According to r2SCAN, monoclinic La2V3Ge4 (No. 14) has a mean La Bader volume of 21.2 Å³, a mean V Bader volume of 13.4 Å³ and a mean Ge Bader volume of 23.6 Å³.

At the r2SCAN level, Cs3K2ScF9 (P-3m1) shows a mean Cs Bader volume of 36.8 Å³, a mean K Bader volume of 17.6 Å³, a mean Sc Bader volume of 8.0 Å³ and a mean F Bader volume of 17.4 Å³.

At the r2SCAN level, triclinic AgAl3 (No. 2) shows a mean Ag Bader volume of 21.0 Å³ and a mean Al Bader volume of 14.8 Å³.

At the r2SCAN+rVV10 level, Ag3SAt (P21) shows a mean Ag Bader volume of 20.3 Å³, a mean S Bader volume of 20.7 Å³ and a mean At Bader volume of 42.3 Å³.